{"compound": "polar orthorhombic HfO2 (space group Pca2_1) with 6.25% of the cations replaced by Y and 6.25% by P", "system": "zero stress, one Hf28Y2P2O64 special quasirandom structure (SQS)", "method": "PBEsol", "remark": "not checked against measurements", "lattice constant a [Å]": 5.266, "lattice constant b [Å]": 5.060, "lattice constant c [Å]": 5.088}
{"compound": "Al0.75Sc0.25N with dual cation substitution by Zn (8.33%) and Zr (8.33%) in the layered-hexagonal (h-BN-type) phase, layers held planar", "system": "zero stress, one Al28Sc12Zr4Zn4N48 special quasirandom structure (SQS)", "method": "r2SCAN+rVV10", "remark": "not checked against measurements", "lattice constant a [Å]": 3.446, "lattice constant c [Å]": 4.354}
{"compound": "magnesium-doped ZnS, rocksalt phase, doping level 8.33% of cation sites", "system": "zero stress, one Zn44Mg4S48 special quasirandom structure (SQS)", "method": "r2SCAN+rVV10", "remark": "not checked against measurements", "lattice constant a [Å]": 5.067}
{"compound": "ZB AlN containing 16.7% strontium and 16.7% germanium (cation basis)", "system": "zero stress, one Al32Sr8Ge8N48 special quasirandom structure (SQS)", "method": "LDA", "remark": "not checked against measurements", "lattice constant a [Å]": 4.531}
{"compound": "ZB AlN containing 8.33% gallium and 8.33% gadolinium (cation basis)", "system": "zero stress, one Al40Ga4Gd4N48 special quasirandom structure (SQS)", "method": "PBEsol", "remark": "not checked against measurements", "lattice constant a [Å]": 4.462}
{"compound": "Ca/Zr co-doped BaTiO3 perovskite (6 Ca replacing Ba and 6 Zr replacing Ti per 8 f.u.)", "system": "disorder modeled by one SQS, zero external stress, Cc space group, a ≤ b ≤ c in pseudocubic notation", "method": "LDA", "remark": "not checked against measurements", "lattice constant a [Å]": 3.960, "lattice constant b [Å]": 3.960, "lattice constant c [Å]": 3.987, "volume per formula unit [Å³]": 62.52}
{"compound": "GaN with dual cation substitution by Be (12.5%) and Ge (12.5%) in the layered-hexagonal (h-BN-type) phase, layers held planar", "system": "zero stress, one Ga36Be6Ge6N48 special quasirandom structure (SQS)", "method": "LDA", "remark": "not checked against measurements", "lattice constant a [Å]": 3.209, "lattice constant c [Å]": 4.718}
{"compound": "cubic rocksalt (B1) Al0.67Sc0.33N with calcium and hafnium substituting 8.33% and 8.33% of the cations, respectively", "system": "zero stress, one Al24Sc16Hf4Ca4N48 special quasirandom structure (SQS)", "method": "PBEsol", "remark": "not checked against measurements", "lattice constant a [Å]": 4.329}
{"compound": "planar-constrained hexagonal h-Zn0.67Mg0.33O doped with Si on 2.08% of cation sites and charge-balanced by 2.08% cation vacancies", "system": "zero stress, one Zn30Mg16SiO48 special quasirandom structure (SQS)", "method": "LDA", "remark": "not checked against measurements", "lattice constant a [Å]": 3.408, "lattice constant c [Å]": 4.278}
{"compound": "zinc blende ZnO doped with Ce on 2.08% of cation sites, charge-compensated by cation vacancies on 2.08% of cation sites", "system": "zero stress, one Zn46CeO48 special quasirandom structure (SQS)", "method": "PBEsol", "remark": "not checked against measurements", "lattice constant a [Å]": 4.549}
{"compound": "cubic rocksalt (B1) GaN with beryllium and titanium substituting 12.5% and 12.5% of the cations, respectively", "system": "zero stress, one Ga36Be6Ti6N48 special quasirandom structure (SQS)", "method": "r2SCAN+rVV10", "remark": "not checked against measurements", "lattice constant a [Å]": 4.209}
{"compound": "Nd/Al co-doped SrTiO3 perovskite (1 Nd replacing Sr and 1 Al replacing Ti per 8 f.u.)", "system": "SQS, no configurational averaging, zero stress, space group: P1, pseudocubic axes: a ≤ b ≤ c", "method": "LDA", "remark": "not checked against measurements", "lattice constant a [Å]": 3.824, "lattice constant b [Å]": 3.842, "lattice constant c [Å]": 3.843, "volume per formula unit [Å³]": 56.46, "mean bond angle at the anions that join octahedra [degrees]": 168.3, "largest deviation of a cell angle from 90° [degrees]": 0.3}
{"compound": "polar orthorhombic ZrO2 (space group Pca2_1) with 3.12% of the cations replaced by Ge and 3.12% by Sn", "system": "zero stress, one Zr30GeSnO64 special quasirandom structure (SQS)", "method": "HSE06", "remark": "not checked against measurements", "lattice constant a [Å]": 5.296, "lattice constant b [Å]": 5.045, "lattice constant c [Å]": 5.078}
{"compound": "polar orthorhombic ZrO2 (space group Pca2_1) with 6.25% of the cations replaced by Mg and 12.5% by Ta", "system": "zero stress, one Zr26Ta4Mg2O64 special quasirandom structure (SQS)", "method": "r2SCAN+rVV10", "remark": "not checked against measurements", "lattice constant a [Å]": 5.252, "lattice constant b [Å]": 5.027, "lattice constant c [Å]": 5.059}
{"compound": "ZB AlN containing 12.5% beryllium and 12.5% titanium (cation basis)", "system": "zero stress, one Al36Be6Ti6N48 special quasirandom structure (SQS)", "method": "r2SCAN", "remark": "not checked against measurements", "lattice constant a [Å]": 4.358}
{"compound": "anatase TiO2 co-doped with 4 Mg and 8 Sb on Ti sites per 12 formula units", "system": "lowest-energy configuration found, zero stress, space group Cm, ideal anatase axes with a ≤ b", "method": "PBEsol", "remark": "not checked against measurements", "lattice constant a [Å]": 3.941, "lattice constant b [Å]": 3.943, "lattice constant c [Å]": 9.881, "volume per formula unit [Å³]": 38.38, "largest deviation of a cell angle from 90° [degrees]": 0.3}